Task: estimate the PBE0-D3(BJ)/SMD//B3LYP-D4 result for the reaction of the HF2⁻ anion with SiF3–OSiH3 (model compound for SiO2) that cleaves the Si–O linkage in water (6 further explicit waters, etchant at 1 mol/L, associative path) (remark: this method missed its lab check; the change with temperature is unreliable).
Answer: log₁₀(k_TST/s⁻¹) per bond (80 °C, [etchant] = 1 M) 6.1

Q: What does rev-vdW-DF2 give for the band of the C-C stretch of CH3 bonded to C (mixed with the symmetric N-C stretch of CH bonded to two C and N; the 3rd highest in wavenumber of 3 such; one mode per cell) at the reacting site after the step SiH3(NiPr2) → SiH3* + NiPr2* on clean (110) surface of molybdenum (1.1 nm² cell) (remark: not checked against measurements; the product may have lower forms)?
A: The IR intensity per cell with the field normal to the surface is 2.6 km/mol.

Q: What does r²SCAN ΔSCF on r²SCAN+rVV10 geometries give for a C atom (bonded to 3 H and C) of intact adsorbed EtOH on monoclinic HfO2(001) after fluorination, with 7.6 F atoms/nm² in bridge sites (coverage 0.95 per nm²) (remark: not checked against measurements; one of several forms of this termination; the surface is metastable, as it has a lower form)?
A: The core-level C 1s binding-energy shift relative to C bonded to 3 H and C in gaseous EtOH is 0.22 eV, the initial-state part of the C 1s shift (relative to C bonded to 3 H and C in gaseous EtOH) is 1.19 eV and the final-state (screening) part of the C 1s shift (relative to C bonded to 3 H and C in gaseous EtOH) is -0.97 eV.

Task: estimate the r2SCAN result for a Sn-on-Zn substitution in ZnTe (net spin 0 μB at charge +2 and 1 μB at charge +1).
Answer: ΔQ in the one-dimensional configuration coordinate diagram (+2/+1) 3.16 amu^½ Å and maximum atomic displacement between charge states +2 and +1 0.12 Å

Task: estimate the result of a collision-limit estimate on PBE0-D3(BJ) for the gas-phase reaction AlMeCl2(NH2Me) → AlMeCl2 + MeNH2 (remark: not checked against measurements).
Answer: log10(k∞,max/s⁻¹) at 200 °C 2.1, log10(k∞,max/s⁻¹) at 300 °C 5.0 and log10(k∞,max/s⁻¹) at 400 °C 7.0

Q: What does harmonic transition-state theory on r²SCAN+rVV10//rev-vdW-DF2 give for SiH4* → SiH3* + H* on Rh(111) at an hfac precoverage of 1.3 nm⁻² (1.57 nm² cell, hfac: hexafluoroacetylacetonate) (remark: the same calculation in rev-vdW-DF2 missed its lab check on clean surfaces' barriers; an adsorbed state may be short-lived; only a state on top of the layer, and a chemisorbed one may have been missed; it may split as it lands; no saddle, as the path falls straight to the products; the slab's lower magnetic state isn't used; further bonds break past the saddle)?
A: The log₁₀ of the forward rate constant k_f (s⁻¹) at 200 °C is 12.6, the log₁₀ of the forward rate constant k_f (s⁻¹) at 300 °C is 12.6 and the log₁₀ of the forward rate constant k_f (s⁻¹) at 400 °C is 12.6.

Q: What does ωB97M-V//ωB97X-D3(BJ) give for the gas-phase ligand exchange Hf(N(CH3)2)3Cp + Al(CH3)3 → Hf(N(CH3)2)2(CH3)Cp + Al(N(CH3)2)(CH3)2 (remark: not checked against measurements; the saddle lies below the separated products; part of the path wasn't followed, so the barrier may be higher)?
A: The H(TS) − ΣH(isolated reactants) at 298 K for the singlet path is -24.6 kJ mol⁻¹.

Task: estimate the RPBE on rescaled rev-vdW-DF2 geometries result for Ga in place of one Ni atom 4.3 Å below the Al-terminated NiAl(100) surface (remark: the same calculation in rev-vdW-DF2 missed its lab check on pure metals; the clean slab may be magnetic; run without spin, though it may be magnetic).
Answer: substitution energy of Ga for Ni (Ga referenced to gas-phase GaH3 minus 3/2 H2, Ni to ferromagnetic bulk Ni) 0.76 eV

Task: estimate the HSE06 on r²SCAN geometries result for an In atom (bonded to 5 O; 3.21 Å from the defect) at interstitial H (charge +1; as a hydroxyl; nearest metals Zn at 2.5 Å, In at 2.6 Å, In at 2.7 Å, Zn at 2.9 Å and In at 3.1 Å) in amorphous In-Ga-Zn-O (In:Ga:Zn = 2:1:2) (remark: such values missed their lab check, which had only other elements; a learned potential made the glass).
Answer: QCC C_Q for In-115 260 MHz

Q: What does DD-r²SCAN give for N on O's site next to N on O's site in monoclinic ZrO2 in P21/c (in its lowest form at each charge) (remark: the supercell may bias an open shell's anisotropy; not checked against measurements)?
A: The strain derivative of the defect formation energy, dE_f/dε, for biaxial tension in the (001) plane, q = +3, E_F at the VBM is -5 meV/% and the strain derivative of the defect formation energy under uniaxial tension along [100], charge state +3, Fermi level at the VBM is 46 meV/%.

Task: estimate the PBEsol on r²SCAN geometries result for an Ir-on-N substitution in trigonal Ta2N in P-31m (the lowest of the inequivalent sites, rich limits set by the pure elements or spontaneous vacancies, ignoring other compounds) (remark: not checked against measurements).
Answer: solution energy of Ir under Ta-rich conditions, relative to bulk Ir 4.33 eV and solution energy of Ir under N-rich conditions, relative to bulk Ir 7.50 eV

Q: What does rev-vdW-DF2 give for an ordered monolayer of the alcohol C4H10O (R-OH → RO* + H*, R = butyl, H* on a surface anion) on bare β-Ga2O3(010) (2.91 molecules per nm², 2 per cell) (remark: this kind of calculation missed its lab check)?
A: The ML thickness (top atom of uncoated substrate to top atom of film, leaving out H) is 3.9 Å.